MACE-MPA-0 (machine-learned potential) gives a neutral Cu vacancy (site 2 of 2) in CaLaCu4Ge4 in C2/m (30-atom cell, from the pure elements) a formation enthalpy of 0.7 eV.
PET-OMat-S (machine-learned potential) gives ScMnNi2P2 in Pmc2_1 a minimum optical phonon frequency ω_min at the Γ point (imaginary modes negative) of 122.3 cm-1.
LDA predicts that a neutral native N interstitial (N(i)) in YAl2In2N5 in R3m (40-atom supercell) has a calculated widest band gap in the vicinity of the Fermi level of 0.406 eV and a calculated energy of the lowest unoccupied state relative to the highest occupied state of 0.000 eV.
PBEsol gives a (0001) film of Sb (about 7 Å thick, with Sn for the outermost Sb) a vacuum work function of 4.4 eV.
PBEsol predicts that the (0001) surface plane of hexagonal niobium disilicide (4.4 Å thick film) has a surface energy γ of 2.4 J m-2.
PBE gives Li2VO3 in Cc a volume per atom of 8 A^3/atom.
PBEsol gives a neutral S-on-W antisite in VWS4 in P-6m2 (24-atom cell) a density of states within about 0.4 eV of the Fermi energy of 0.447 states/eV per atom, a DOS spin polarization near EF of -11.79 %, a total spin magnetic moment of the cell of 2.413 μ_B and a maximum local spin moment of 0.731 μ_B.
PBE+D3(BJ) predicts that a 2D sheet of HfSSe in P3m1 (layer count 2) has an energy of cleavage of 0.4 J m-2.
PBE gives the (110) surface of vacancy-ordered double perovskite Cs2PbCl6 in Fm-3m (15.3 Å film) an E_vac − E_VBM of 7.3 eV.
PBEsol gives Ge3C in P-6m2 an elastic modulus C33 of 240.2 GPa, an elastic modulus C44 of 44.49 GPa, a ν_VRH of 0.304, a polycrystalline longitudinal elastic wave velocity vl of 5.114 km/s, an aggregate shear-wave velocity VS of 2.712 km/s and a θD from elastic constants of 348.4 K.
PBEsol predicts that In2B3N5 in Imm2 has a low-frequency dielectric constant of 14.
rVV10 gives the (001) surface plane of AuGa in Pnma (9.5 Å thick film) (remark: doubtful: it includes the strain energy of another functional's geometry) a surface energy γ of 0.9 J m-2.
PBE predicts that the (001) surface of Co3Cu2 in Immm (12.6 Å film) has a surface energy γ of 1.7 J m-2.
In the lab, bulk InN (P63mc) shows a band gap of 0.7 eV (approximate). PBE gives the (11-20) surface plane of wurtzite indium nitride in P6_3mc (5.4 Å thick film) a calculated lowest direct band-gap energy E_dir of 0.365 eV.
HSE06@PBE predicts that InGaPAs in Pm has a calculated lowest direct band-gap energy E_dir of 1.183 eV.
PET-MAD-S 1.6 (machine-learned potential) predicts that the (100) surface plane of Sr2ZrTiO6 in I4/m (5.6 Å thick film) has a surface energy γ of 1.1 J m-2.
PET-MAD-S 1.6 (machine-learned potential) predicts that HfZr3C2N2 in Cmmm has a Hill shear modulus of 158.4 GPa, a polycrystalline Young's modulus (Hill) of 378.2 GPa, a maximum phonon frequency at Γ (simulation cell) of 604.5 cm-1 and a ΔE_mix vs. Cmmm HfZr3N4 and Cmmm HfZr3C4 of -54.22 meV per atom.
HSE06 gives the (11-20) surface of ZnHgSeTe in R3m (8.8 Å film) a calculated lowest direct band-gap energy E_dir of 1.756 eV.
HSE06@PBE predicts that HfZrS4 in C2/m has a calculated lowest direct band-gap energy E_dir of 1.680 eV.
LDA gives S-site Bi (Bi(S)) in NbMoSe2S2 in P-6m2 (dopant: Bi, 25%) a density of states within about 0.4 eV of the Fermi energy of 0.523 states/eV per atom.
LDA gives S-site Sb (Sb(S)) (site 5 of 7) in W3NbS7Se in P3m1 (dopant: Sb, 4.76%) a density of states within about 0.4 eV of the Fermi energy of 0.329 states/eV per atom.
rev-vdW-DF2 gives GeSb2SeTe3 in R3m (remark: doubtful: the gap is so narrow that the bands may be inverted) a directional harmonic mean hole mass ⟨1/mh*⟩⁻¹ of 0.274 m_0.
TPSS gives HfSnSi2O8 in Fmm2 (remark: doubtful: it includes the strain energy of another functional's geometry) a ΔE_mix vs. Fmmm HfSiO4 and Fmmm SnSiO4 of -12.60 meV per atom.
PBE+D3(BJ) predicts that a neutral S vacancy defect (Vac(S)) in Mo2SSe3 in P3m1 (relative to the pure elements, supercell of 24 atoms) has a formation enthalpy of 3.6 eV.
rev-vdW-DF2 predicts that GST124 (GeSb2Te4) in R3m has a volume per atom of 31 A^3/atom.
revPBE predicts that Pt4GeSi3 in Pm has a density of states within about 0.4 eV of the Fermi energy of 0.260 states/eV per atom.
Experimentally, BaTe (Fm-3m) has a formation enthalpy of -266 kJ/mol, or -1.38 eV/atom (NaCl type (B1), 298 K). PET-OMAD-S+D3(BJ) (machine-learned potential) predicts that rock-salt barium telluride in Fm-3m has a formation energy per atom of -1.8 eV atom⁻¹.
PBE+D3(BJ) gives a neutral Li interstitial (Li(i)) in strontium sulfite (SrSO3) in P2_1/m (relative to the pure elements, supercell of 30 atoms) (remark: doubtful: it includes the strain energy of another functional's geometry) a formation enthalpy of 1.5 eV.
optB88-vdW gives a 2D sheet of ZrSnS4 in P2/m (layer count 2) an E_vac − E_VBM of 6.8 eV.
rev-vdW-DF2 predicts that Zr-site vanadium in ZrPtS2Se2 in P3m1 (site fraction 1/4) has a unit-cell edge length a of 3.642 Å, a cell length c of 11.00 Å, a mean dopant–neighbour distance over the 6 closest atoms of 2.504 Å and a ΔV_atom/V_atom of -3.218 %.
PBEsol gives the (110) surface plane of Ru2Pt in C2/m (5.2 Å thick film) a density of states within about 0.2 eV of the Fermi energy of 1.366 states/eV per atom.
PBEsol gives the (11-20) surface plane of CuPt-ordered Ga2PAs (5.9 Å thick film) an E_vac − E_VBM of 5.2 eV.